DFT results

Compound; System; Theory; Remark; Result
breakup of a C6 chain into CCCCC and atomic carbon (all adsorbed) on the (321) face of molybdenum; chain-C6: a chain of bare carbon atoms; harmonic transition-state theory on r²SCAN+rVV10//rev-vdW-DF2; the same calculation in rev-vdW-DF2 missed its lab check on barriers; "log10 of the forward rate constant in s⁻¹ (200 °C) 0.4; log10 of the forward rate constant in s⁻¹ (300 °C) 2.5; log10 of the forward rate constant in s⁻¹ (400 °C) 4.1; log10 of the backward rate constant in s⁻¹ (300 °C, per site at unit coverages) -0.4"
formation of TaBr* and HBr* from TaBr2* and H* on the nitrogen-terminated (10-11) facet of ε-TaN; -; harmonic transition-state theory on optB88-vdW//rev-vdW-DF2; "the same calculation in rev-vdW-DF2 missed its lab check on barriers; only an estimate, as no saddle converged"; "log10 of the forward rate constant in s⁻¹ (200 °C, per site at unit coverages) -18.6; log10 of the forward rate constant in s⁻¹ (300 °C, per site at unit coverages) -12.9; log10 of the forward rate constant in s⁻¹ (400 °C, per site at unit coverages) -8.9; log10 of the backward rate constant in s⁻¹ (300 °C, per site at unit coverages) 6.7"
the reaction CH2CHCHCH2* + O* → CH2CHCHCH* + OH* on Ru(10-11); -; harmonic transition-state theory on r²SCAN+rVV10//rev-vdW-DF2; the same calculation in rev-vdW-DF2 missed its lab check on barriers; "log10 of the forward rate constant in s⁻¹ (200 °C, per site at unit coverages) -1.0; log10 of the forward rate constant in s⁻¹ (300 °C, per site at unit coverages) 1.5; log10 of the forward rate constant in s⁻¹ (400 °C, per site at unit coverages) 3.3; log10 of the backward rate constant in s⁻¹ (300 °C, per site at unit coverages) 3.0"
CHCCHC_ad → 2 CHC_ad on Cu(111); -; harmonic transition-state theory on r²SCAN+rVV10//rev-vdW-DF2; the same calculation in rev-vdW-DF2 missed its lab check on barriers; "log10 of the forward rate constant in s⁻¹ (200 °C) 3.3; log10 of the forward rate constant in s⁻¹ (300 °C) 5.2; log10 of the forward rate constant in s⁻¹ (400 °C) 6.5; log10 of the backward rate constant in s⁻¹ (300 °C, per site at unit coverages) 4.5"